Calculated properties

| compound | case | functional | remark | result |
|---|---|---|---|---|
| methylated amorphous SiO2 (a model of SiOCH), with 2.8 Si-CH3 and 1.4 OH per nm² | reaction C3H9Si* + H2 → C3H10Si + H* at a full inhibitor layer of hexamethyldisilazane (bound by SiMe3(NHSiMe3) + H* → SiC3H9* + SiC3H11N; 0.7 per nm²), 1.45 nm² cell, gas at 10 Pa | transition-state theory on HSE06-D3(BJ)//r²SCAN+rVV10 | r2SCAN+rVV10 missed its lab check on layers' densities and losses; one patch of a glass that a learned potential made; the slab may have a lower form | Arrhenius activation energy of the reaction from the adsorbed state (250 °C) 2.62 eV; log10 of the rate constant of the reaction from the adsorbed state in s⁻¹ (250 °C) -14.7; log10 of the reverse rate constant in s⁻¹ (250 °C) -4.0; Arrhenius activation energy of desorption of the gaseous product (250 °C) 0.46 eV; log10 of the rate constant of desorption of the gaseous product in s⁻¹ (250 °C) 11.3; log10 of the reaction probability per collision (250 °C) -27.5 |
| a-Si₃N₄ slab terminated by NH₂ (4.3 nm⁻²) and NH (4.3 nm⁻²) | reaction EtOH → OEt* + H* (by O-H scission, opening one of the surface's Si-N bonds; EtOH = ethanol), 1.16 nm² supercell, gas pressure 10 Pa | transition-state theory on HSE06-D3(BJ)//r²SCAN+rVV10 | r2SCAN+rVV10 missed its lab check on sticking probabilities; its edge-sharing tetrahedra may be unusually reactive; one patch of a glass that a learned potential made; the slab has a lower form | Arrhenius activation energy of the reaction from the adsorbed state (250 °C) 1.33 eV; log10 of the rate constant of the reaction from the adsorbed state in s⁻¹ (250 °C) -1.0; log10 of the reverse rate constant in s⁻¹ (250 °C) -1.1; log10 of the forward rate per site in s⁻¹, ignoring the reverse reaction (250 °C) -5.6 |